Simulation summary

Calculations on PdCd (Pm-3m) with DFT (PBEsol) yield a near-Fermi-level density of states (DOS, window half-width ≈ 0.2 eV) of 0.398 states/eV per atom, a stiffness matrix element C11 of 133.7 GPa, a stiffness matrix element C12 of 142.9 GPa and a stiffness matrix element C44 of 80.35 GPa.
Calculations on Ni$_{2}$Se$_{3}$ (R-3) (-1% biaxial strain in the (0001) plane) with rMS-RPBEl yield a near-Fermi-level density of states (DOS, window half-width ≈ 0.2 eV) of 0.592 states/eV per atom.
With PBEsol+SOC, we obtain for Pb$_{2}$TeSe$_{6}$ (P-31m) a near-Fermi-level density of states (DOS, window half-width ≈ 0.2 eV) of 0.576 states/eV per atom.
With OFR2, we obtain for TaRuCoGa (F-43m) (+2% biaxial strain in the (111) plane) a near-Fermi-level density of states (DOS, window half-width ≈ 0.2 eV) of 0.381 states/eV per atom, a ⟨v$_{F}$⟩ of 3.275 10⁵ m/s, a spin polarization near the Fermi level of 97.69 %, a max. atomic spin moment m$_{s}$ of 0.949 μ_B, an E(ε) − E(0) of 13.54 meV atom⁻¹ and an average in-plane stress (tensile positive) of 8.117 GPa.
Calculations on NbNi$_{7}$ (Fm-3m) with hybrid DFT (HSE06) (remark: doubtful: the cells may be in different spin or electronic states, so their differences needn't come from the stated change) yield a near-Fermi-level density of states (DOS, window half-width ≈ 0.2 eV) of 0.407 states/eV per atom, a spin polarization near the Fermi level of -25.05 % and a max. atomic spin moment m$_{s}$ of 1.329 μ_B.
Calculations on Rh$_{4}$Ni$_{3}$ (Cm) (at 2.5 GPa) with DFT (PBEsol) yield a near-Fermi-level density of states (DOS, window half-width ≈ 0.2 eV) of 1.603 states/eV per atom, a spin polarization near the Fermi level of -9.66 % and a max. atomic spin moment m$_{s}$ of 0.492 μ_B.
With DFT (r2SCAN), we obtain for Zr2Ti2CN3 (R3m) a near-Fermi-level density of states (DOS, window half-width ≈ 0.2 eV) of 0.344 states/eV per atom.
Calculations on ZrPt$_{7}$ (Fm-3m) (+3% uniaxial strain along [111]) with DFT (PBEsol) yield a near-Fermi-level density of states (DOS, window half-width ≈ 0.2 eV) of 0.979 states/eV per atom, an E(ε) − E(0) of 11.05 meV atom⁻¹ and a tension-positive uniaxial stress of 7.598 GPa.
Calculations on ZrN (P-62m) (on the lattice of ZrO) with MS0 yield a near-Fermi-level density of states (DOS, window half-width ≈ 0.2 eV) of 0.510 states/eV per atom.
Calculations on In$_{2}$AlP$_{3}$ (I4/mmm) with BLYP yield a near-Fermi-level density of states (DOS, window half-width ≈ 0.2 eV) of 0.471 states/eV per atom.
With DFT (r2SCAN), we obtain for PtAlNi (P3m1) a near-Fermi-level density of states (DOS, window half-width ≈ 0.2 eV) of 0.718 states/eV per atom.
Calculations on copper(I) selenide (P-3m1) with hybrid DFT (HSE06) yield a near-Fermi-level density of states (DOS, window half-width ≈ 0.2 eV) of 0.215 states/eV per atom.